RPBE//rev-vdW-DF2 run on CH2CC on the mixed aluminum/nickel-terminated NiAl (110) surface (remark: the same calculation in rev-vdW-DF2 missed its lab check) finished: formation energy relative to CH4(g) and H2(g) = 5.36 eV
r2SCAN ΔSCF on r2SCAN+rVV10 geometries run on hydroxylated α-Al2O3(0001) slab carrying 15.3 bridging OH groups per square nanometer of surface, O atom (in a molecule with no bond to the surface; bonded to H and C; accepting 2 H bonds from O, donating an H bond to O) of intact adsorbed MeOH, adsorbed at an areal density of 0.73/nm² (remark: not checked against measurements) finished: O 1s core-level shift relative to O bonded to H and C in gas-phase methanol = -2.25 eV, initial-state part of the O 1s shift (relative to O bonded to H and C in gaseous MeOH) = -0.67 eV, final-state (screening) part of the O 1s shift (relative to O bonded to H and C in gaseous MeOH) = -1.58 eV
r2SCAN+rVV10 run on HfO2 in the monoclinic P21/c phase, epitaxially strained to the (101) plane of the polar phase at +3% biaxial strain, in its own lowest-energy orientation finished: ρ = 10.651 g/cc, ω_eff of the polar phonons = 354 cm^-1
DFT-LDA run on layered hexagonal (held flat) AlN with B on 8.33% of the cation sites, clamped to the wurtzite phase's (0001) plane at -1% biaxial strain, one quasi-random Al44B4N48 cell (remark: not checked against measurements) finished: total energy relative to the wurtzite-structure film = 451.2 meV per formula unit
PBEsol (partly with r2SCAN force constants) + T-matrix and Boltzmann transport run on w-AlN, Ta_Al, 1E20 defects/cc, defect charge +2, free-carrier scattering off (remark: the same calculation in r2SCAN missed its lab check on dopants that give free carriers) finished: average mass-only phonon-defect scattering rate at 2 THz = 8.6 ns⁻¹, average mass-only phonon-defect scattering rate at 3 THz = 170 ns⁻¹, average mass-only phonon-defect scattering rate at 4 THz = 430 ns⁻¹, average mass-only phonon-defect scattering rate at 6 THz = 73 ns⁻¹, average mass-only phonon-defect scattering rate at 8 THz = 65 ns⁻¹, average mass-only phonon-defect scattering rate at 12 THz = 72 ns⁻¹
r2SCAN ΔSCF run on O-enriched TiN(001)/monoclinic HfO2(010)/TiN(001) heterostructure (O excess of 3.7 nm⁻²), O atom (bonded to 1 Ti at 1.77 Å and 1 Hf at 1.93 Å with an angle of 145°; 2.9 Å from the defect's centre; 1.8 Å into the monoclinic HfO2(010) from the electrode's outer plane) at Al on Hf's site (3.3 Å into the monoclinic HfO2(010) from the electrode's outer plane) in a stack (remark: atoms' shifts narrowly missed their lab check; one small model of the interface; the oxide's binding energies are probably too high) finished: O 1s binding energy relative to the Fermi level, calibrated to one measured line = 529.70 eV
r²SCAN run on low-density a-InGaZnO4 (ρ = 5.24 g/cm³), O atom (bonded to 2 Ga and 1 Zn; 3.77 Å from the defect) at interstitial H (charge -1; as a hydroxyl; nearest metals Ga at 2.4 Å, Zn at 2.5 Å, Ga at 2.6 Å, Zn at 2.6 Å and Zn at 3.0 Å) (remark: such values missed their lab check; a learned potential made the glass; metals trap two of the electrons, and in HSE06 such forms are almost never as stable as charge +1; includes a lasting rearrangement of the glass) finished: ¹⁷O NMR quadrupolar coupling parameter C_Q = 5.40 MHz, electric field gradient asymmetry parameter = 0.22
RPBE//rev-vdW-DF2 run on the reaction Ta(NH2)Cl4* → Ta(NH2)Cl3* + Cl* on N-terminated ε-TaN(10-11) (remark: this method puts whole depositions too far uphill; a bond is so stretched that an adsorbate may be little more than its pieces) finished: reaction energy for separately adsorbed reactants and products = -1.43 eV
PW6B95-D3(BJ)//ωB97X-D3(BJ) run on gas-phase reaction Si(CH3)3(NHSi(CH3)3) + cyclo[CH2SiH2CH2SiH2] → Si(CH3)3(CH2SiH2CH2SiH2NHSi(CH3)3), second reactant: a molecular model of a carbosilane ring of two Si; surface modeled: a low-k organosilicate (remark: not checked against measurements) finished: ΔrH(298 K) = -87.4 kJ mol⁻¹
ωB97M-V//ωB97X-D3(BJ) run on the gas-phase ion-pair formation e⁻ + SnH3Cl → SnH2Cl⁺ + H⁻ + e⁻ (remark: not checked against measurements) finished: 0 K thermochemical limit for the reaction = 10.20 eV
r2SCAN+rVV10 on rescaled r2SCAN geometries run on Al3 Sc1 in Pm-3m, no. 221, O_i, energetically preferred site, O with 3 Al and 1 Sc neighbors, referenced to O2 gas (remark: not checked against measurements) finished: solution energy without ZPE correction = -3.15 eV, energy of solution corrected for zero-point vibrations using r2SCAN frequencies = -3.11 eV
ωB97M-V//ωB97X-D3(BJ) run on gas-phase elimination of atomic hydrogen from InHF⁺ yielding InF⁺ (remark: not checked against measurements) finished: D(0 K) = 3.06 eV
HSE06 on r2SCAN geometries run on amorphous InZnO_x (In/Zn = 1/2), In atom (neighbours O at 2.07, 2.08, 2.11, 2.16 and 2.16 Å; nearest metal Zn at 3.03 Å; 4.54 Å from the defect) at interstitial H (charge 0; as H on metal; nearest metals Zn at 1.7 Å, Zn at 1.8 Å, Zn at 2.9 Å, In at 3.1 Å and Zn at 3.2 Å) (remark: a learned potential made the glass; this method's Ga and In couplings were 30 to 70% too small in two measured radicals; the isotropic part lacks core polarization; this form is never the stable one in HSE06) finished: isotropic part of the ¹¹⁵In hyperfine tensor = -46.2 MHz, principal hyperfine parameter Aii of ¹¹⁵In (smallest in magnitude) = -43.5 MHz, ¹¹⁵In HFCC (intermediate-magnitude principal component) = -46.7 MHz, principal value of A(¹¹⁵In) with the largest magnitude = -48.5 MHz
rev-vdW-DF2 on r2SCAN+rVV10 geometries run on single Cu atom on freestanding pristine monolayer 1T-ZrS2 (remark: the same calculation in r2SCAN+rVV10 missed its lab check; may not be converged) finished: transition-state energy relative to the isolated atom, for passage through the sheet = -0.54 eV
r2SCAN+rVV10 run on antipolar orthorhombic (Pbca) HfO2 with Ba on 3.12% of the cation sites and compensating vacancies on 1.56% of the O sites, clamped to the polar phase's (111) plane at -3% biaxial strain, in its own lowest orientation, one quasi-random Hf31BaO63 cell (remark: not checked against measurements) finished: shortest cell edge in the pseudocubic setting = 4.948 Å, intermediate axis length of the pseudocubic unit cell = 5.031 Å, longest pseudocubic lattice parameter = 5.183 Å
r²SCAN run on sinoite (Si2ON2), Al_i (remark: the guest may have taken a host atom's site) finished: aluminum Bader net charge at a total defect charge of 0 = 2.55 e, aluminum Bader net charge at a total defect charge of -1 = 2.54 e
HSE06 + Boltzmann transport with a constant relaxation time run on TiPdSi in Pnma, r2SCAN structure, axes b < a < c (remark: the same calculation in r2SCAN missed its lab check on Hall coefficients for a constant mean free path; a component's sign depends on the scattering that is assumed) finished: ordinary low-field Hall coefficient RH for B ∥ a at 295 K (negative for electrons) = 3.52 ×10⁻¹⁰ m³/C, low-field Hall coefficient R0 for H ∥ b at T = 295 K = 69.5 ×10⁻¹⁰ m³/C, low-field ordinary Hall coefficient RH at 295 K for B ∥ c = -29.4 ×10⁻¹⁰ m³/C, ordinary Hall coefficient R0 in the weak-field limit at 295 K, averaged over directions (negative for electron-like carriers) = 14.5 ×10⁻¹⁰ m³/C
PBE0-D4//rev-vdW-DF2 run on gaseous TiC9ClH21O3 in the saturated vapor over solid Ti2(OiPr)6Cl2, molecular crystal, space group P43212, 4 formula units per primitive cell (remark: the same calculation in rev-vdW-DF2 missed its lab check on differences between like compounds; melting and decomposition are ignored; this method overstates metal-organics' vapor pressures, on average over tenfold; a very soft mode may overstate the entropy and pressure) finished: mole fraction x at the 1 Torr vapor-pressure temperature = 1
LAK + Landauer transport run on asymmetric 43.2° grain boundary (5 -8 4)/(-10 -2 1) (Σ35) in L12 Al3Lu (remark: the same calculation in r2SCAN missed its lab check on pure metals' clean boundaries; a form of nearly equal energy has another resistance) finished: area-normalized resistance = 1.88 fΩ m², average electron reflection coefficient, incident from the (5 -8 4) grain = 50.7 %, average electron reflection coefficient, incident from the (-10 -2 1) grain = 52.5 %, ballistic Landauer conductance per unit area = 0.2739 ×10¹⁵ S/m²
transition-state theory on r2SCAN+rVV10 run on bare (110) face of molybdenum, reaction MoOF4 → MoOF3* + F* at a full inhibitor layer of butanethiol (bound by BuSH → C4H9S* + ½ H2; 5.9 per nm²), less one molecule per cell,, 10 Pa gas pressure, 1.54 nm² cell (remark: not checked against measurements; from a constrained structure, not a true saddle; the adsorbed precursor is ionized, so this holds only at about one per cell; the inhibitors move aside, over an unknown barrier; the top may be a constrained point on the way into the layer; with estimated vibrations) finished: log10 of the pre-exponential factor for the reaction from the adsorbed state in s⁻¹ at 400 °C = 12.2, log10 of the rate constant from the adsorbed state in s⁻¹ at 400 °C = 9.4
PBEsol on rescaled r2SCAN geometries (VASP) run on Si in P6_3/mmc, no. 194, In_Si at the (0001) I3 (T2) stacking fault, q = -1, with respect to the same defect in the bulk (remark: not checked against measurements) finished: relative energy of the site with local hexagonal stacking at a distance of 1.2 Å from the middle of the fault = 0.022 eV, site energy at 2.0 Å from the fault center (cubic stacking) = 0.060 eV
GGA-PBEsol run on polar orthorhombic HfO2 with Te substituting for 3.12% of the cations, unstressed, one Hf31TeO64 SQS, uniform polarization inversion, SA-type oxygen displacement across the cation planes, Pbcm structure on the path (remark: not checked against measurements) finished: transition-state energy for polarization switching, relative to the initial polar state = 173.3 meV per formula unit, energy of the switched state referenced to the as-built state, dopants staying on the same sites = 0.0 meV per formula unit, switched charge density along c divided by two (Ps) = 69.4 μC/cm2
r2SCAN molecular dynamics run on rearranged form of amorphous SiO2 with F, one impact of a neutral 25 eV Cl atom, incident along the normal, on a line that passes 0.56 Å from F 1.4 Å below the top and 0.92 Å from Si 2.3 Å below the top, slab at 0 K (remark: one trajectory, not a mean; a learned potential made the glass) finished: nearest approach of the impinging particle to any fluorine atom = 1.42 Å, nearest approach of the impinging particle to any oxygen atom = 2.26 Å, nearest approach of the impinging particle to any silicon atom = 1.77 Å, maximum recoil energy Er,max of O slab atoms = 11.50 eV, maximum recoil energy Er,max of Si slab atoms = 1.35 eV, maximum recoil energy Er,max of F slab atoms = 15.01 eV
r²SCAN run on P occupying Ni sites at the coincidence-lattice interface of NiAl(110) against Si-terminated SiC(111) of the 3C polytype, substituting for Ni 1.2 Å from the interface plane, one solute atom per 1.16 nm², matched at 10:14 surface cells, rotated by 10.9°, SiC strained by 1.4% and -0.6% (remark: not checked against measurements; an idealized interface, with no sites tried inside the SiC) finished: energy of the segregated solute minus that of the solute on a substitutional site in bulk NiAl = -1.46 eV